Computed values

According to r²SCAN+U+rVV10, MnBr2 (Ibam, no. 72) has a total magnetic moment per atom of 0.00 μ_B/atom.
According to r²SCAN+rVV10, LiHoF4 (Cmmm, no. 65) (remark: 4f moments left out) has a total magnetic moment per atom of 0.00 μ_B/atom. In the lab, LiHoF4 (scheelite, I41/a) shows a saturation moment per atom of 1.16 μB (4.2 K).
According to r²SCAN, TlPoF5 (P1, no. 1) has a total magnetic moment per atom of 0.00 μ_B/atom.
According to r²SCAN, Mn3Ru2RhSi3 (Amm2, no. 38) has a total magnetic moment per atom of 1.40 μ_B/atom.
According to r²SCAN+U, BeFeAlO4 (Imma, no. 74) has a total magnetic moment per atom of 0.00 μ_B/atom.
At the r²SCAN+U level, BeNiCo3O8 (R3m, no. 160) shows a total magnetic moment per atom of 0.00 μ_B/atom.
At the r²SCAN+U+rVV10 level, CrOF2 (Cc) shows a total magnetic moment per atom of 0.50 μ_B/atom.
According to r²SCAN, Tl4WO5 (Aea2, no. 41) has a total magnetic moment per atom of 0.00 μ_B/atom.
According to r²SCAN, Ra2TiO3(TeO3) (R3m, no. 160) has a total magnetic moment per atom of 0.00 μ_B/atom.
According to r²SCAN+D4, P5N4Cl11 (P1, no. 1) has a total magnetic moment per atom of 0.00 μ_B/atom.
At the r²SCAN level, Rb2PaTaSe6 (P63mc) shows a total magnetic moment per atom of 0.00 μ_B/atom.
At the r²SCAN+U level, Ba2NiUO6 (Fm-3m, no. 225) (remark: the magnetic order is undecided) shows a total magnetic moment per atom of 0.20 μ_B/atom.
According to GGA-PBE, CaN2 (I4/mmm) has a total magnetic moment per atom of 0.00 μ_B/atom.
At the PBE0 level, CsTaF6 (R-3, no. 148) shows a total magnetic moment per atom of 0.00 μ_B/atom.
At the GGA-PBE level, RbCu3O2 (P-3m1) shows a total magnetic moment per atom of 0.00 μ_B/atom.
According to PBE0, ZrCl3 (Pmmn) has a total magnetic moment per atom of 0.00 μ_B/atom.
According to r²SCAN+rVV10, RbZn4As3 (P63/mmc) has a total magnetic moment per atom of 0.00 μ_B/atom.
At the r²SCAN+rVV10 level, YTeCl (P4/nmm, no. 129) shows a total magnetic moment per atom of 0.00 μ_B/atom.
According to r²SCAN, Ca2AgZn (Fm-3m, no. 225) has a total magnetic moment per atom of 0.00 μ_B/atom.
At the r²SCAN level, Th3Bi4 (I-43d, no. 220) shows a total magnetic moment per atom of 0.00 μ_B/atom.
According to r²SCAN+U+rVV10, CsFeCl4 (Ama2, no. 40) has a total magnetic moment per atom of 0.00 μ_B/atom.
According to r²SCAN, K2Sr2W3O12 (C222) has a total magnetic moment per atom of 0.00 μ_B/atom.
At the r²SCAN+rVV10 level, CsMnH3 (R-3m, no. 166) shows a total magnetic moment per atom of 0.76 μ_B/atom.
At the r²SCAN+rVV10 level, Cs2HfO3 (C2/m, no. 12) shows a total magnetic moment per atom of 0.00 μ_B/atom.
According to HSE, double perovskite Ba2LuTaO6 has a total magnetic moment per atom of 0.00 μ_B/atom.
At the r²SCAN level, DyAsTe (Pnma, no. 62) (remark: 4f moments left out) shows a total magnetic moment per atom of 0.00 μ_B/atom.
According to r²SCAN+rVV10, Rb2AuICl3 (Cmmm, no. 65) has a total magnetic moment per atom of 0.00 μ_B/atom.
According to r²SCAN, SrCoCuP2 (P4/nmm, no. 129) has a total magnetic moment per atom of 0.12 μ_B/atom.
At the r²SCAN level, Tl2Fe3Mo2O11 (C2, no. 5) shows a total magnetic moment per atom of 0.22 μ_B/atom.
According to GGA-PBE, LaPt2Sn (P6_3/mmc, no. 194) has a total magnetic moment per atom of 0.00 μ_B/atom.
According to r²SCAN, VCoP (Pnma) has a total magnetic moment per atom of 0.00 μ_B/atom.
According to r²SCAN+D4, TiSbI3Cl4 (P63mc) has a total magnetic moment per atom of 0.00 μ_B/atom.